Computed values

cobalt disilicide (CoSi₂) (space group No. 225), free-standing (111) nanofilm (thickness 0.61 nm), 6-atomic-layer slab, Si-terminated on both sides, unrelaxed spacing of 0.77 Å to the subsurface Co layer, ordered O adlayer (8.2 atoms/nm²) on the top surface, T = 300 K, transport along [101̄], projected onto atomic spheres / r2SCAN meta-GGA / ballistic conductance fraction on the O adatoms 5.9 % / relative contribution of atomic layer 1 from the top (silicon) to the ballistic conductance 4.4 % / relative contribution of atomic layer 2 from the top (cobalt) to the ballistic conductance 33.6 % / relative contribution of atomic layer 3 from the top (silicon) to the ballistic conductance 4.7 % / relative contribution of atomic layer 4 from the top (silicon) to the ballistic conductance 4.0 % / relative contribution of atomic layer 5 from the top (cobalt) to the ballistic conductance 40.4 %
NiSi (space group Pnma), free-standing 0.77 nm thick (100) film, 12 atomic layers, both faces Si-terminated and cut 0.87 Å above the next Ni layer, 300 K, current along [010], by projection on atomic spheres / r2SCAN meta-GGA / relative contribution of atomic layer 1 from the top (silicon) to the ballistic conductance 5.0 % / relative contribution of atomic layer 2 from the top (nickel) to the ballistic conductance 15.1 % / relative contribution of atomic layer 3 from the top (nickel) to the ballistic conductance 13.6 % / relative contribution of atomic layer 4 from the top (silicon) to the ballistic conductance 2.8 % / relative contribution of atomic layer 5 from the top (silicon) to the ballistic conductance 2.7 % / relative contribution of atomic layer 6 from the top (nickel) to the ballistic conductance 10.8 %
IrAl (space group No. 221), free-standing (110) nanofilm (thickness 0.64 nm), slab of 3 atomic layers, ordered H adlayer (7.9 atoms/nm²) on the top surface, 300 K, transport along [001], projected onto atomic spheres / r2SCAN meta-GGA / ballistic conductance fraction on the H adatoms 0.9 % / layer-resolved ballistic conductance fraction (layer 1 from the top, mixed Al–Ir plane) 27.0 % / layer-resolved ballistic conductance fraction (layer 2 from the top, mixed Al–Ir plane) 27.0 % / layer-resolved ballistic conductance fraction (layer 3 from the top, mixed Al–Ir plane) 45.1 %
copper (Cu) (space group No. 225), free-standing (111) nanofilm (thickness 1.86 nm), slab of 9 atomic layers, ordered F adlayer (9 atoms/nm²) on the top surface, 300 K, transport along [101̄], projected onto atomic spheres / r2SCAN meta-GGA / ballistic conductance fraction on the F adatoms 1.3 % / fraction of the ballistic conductance carried by layer 1 from the top 9.4 % / fraction of the ballistic conductance carried by layer 2 from the top 10.5 % / fraction of the ballistic conductance carried by layer 3 from the top 11.2 % / fraction of the ballistic conductance carried by layer 4 from the top 11.3 % / fraction of the ballistic conductance carried by layer 5 from the top 11.4 %